Calculated properties

We ran PBE on Ge3Ir2Pd3Pt (Pm) (remark: doubtful: it includes the strain energy of another functional's geometry) and found that its energy of mixing from PdPtGe and PdIrGe in the Pm structure is -14.68 meV/atom.